compound  symmetry  system  functional  remark  result
Hf₄AuGeC₂  P6̄m2  -1.5% (0001) biaxial strain  r²SCAN+SOC  -  electronic density of states near the Fermi level (within about 0.2 eV) 0.427 states/eV per atom; E_strain 7.330 meV/atom; mean in-plane normal stress in the tension-positive convention -4.967 GPa
LaNiRhSn₂  P4/nmm  -  PBEsol+DMFT  -  largest screened d-shell local moment in the paramagnetic phase 0.047 μB; maximum equal-time d-shell moment 1.182 μB; quasiparticle mass enhancement factor m*/m_b 1.119
ordered In₀.₅Al₀.₅Ni  P4/mmm  -  SevenNet-l3i5 (machine-learned potential)  -  lowest q = 0 optical phonon frequency ν_opt (minus sign if imaginary) 102.8 1/cm
YSbSe₃  Cc  in the BiSbSe₃ lattice  HSEsol  -  theoretical band gap 0.82 eV
Ta₂Ag₃  I4/mmm  in the Ta₂Cu₃ lattice  LDA  -  electronic density of states near the Fermi level (within about 0.2 eV) 0.642 states/eV per atom
ordered CaHf₀.₅Ti₁.₅Ir₂  C222  in the Ca₂HfZr₃Ir₄ lattice  r2SCAN  -  electronic density of states near the Fermi level (within about 0.2 eV) 0.845 states/eV per atom
Cs₂LiVI₆  P3̄m1  -  r2SCAN  -  electronic density of states near the Fermi level (within about 0.2 eV) 0.546 states/eV per atom; spin polarization around the Fermi energy 99.95 %; largest local magnetic moment (spin contribution) 2.053 μB
Hf4O4TeS3  I4mm  -  LMBJ  doubtful  average electron effective mass 0.44 m_0
YbLa2O4I  P4/mmm  -  PBEsol  4f levels left out  theoretical band gap 2.69 eV
MnAu₃Ga  P2₁/m  alternating spin-up and spin-down (010) planes  r2SCAN  doubtful: it includes the strain energy of another functional's geometry  energy difference ΔE with respect to the ferromagnetically initialised state 1.70 meV per Mn atom
InGa3Al3As7  R3m  -  PET-OMat-S+D3(BJ) (machine-learned potential)  -  cell volume per atom 23.6 Å³ per atom
Ba₅SnS₆  C2/m  -  AM05  doubtful: it includes the strain energy of another functional's geometry  formation enthalpy -1.91 eV/atom
C₂₆H₁₀F₄S₄  P2₁/c  pressure: 1 GPa  r²SCAN+D3(BJ)  -  theoretical band gap 2.05 eV
RuNiAl₂  P4/mmm  -  HSE06  -  theoretical band gap 0.00 eV
BaCd2Pd  Cmcm  -  LDA  doubtful: it includes the strain energy of another functional's geometry  formation enthalpy -0.47 eV/atom
Cs₂NaSbO₄  I4̄  -  r2SCAN  -  cell volume per atom 21.7 Å³ per atom